{"compound": "CsCl-type CsI", "space_group": "Pm3̄m, #221", "method": "HSE06+D3", "ε(0)": 6.5, "measured": "static permittivity 6.31 (298 K, at 1.6 kHz)"}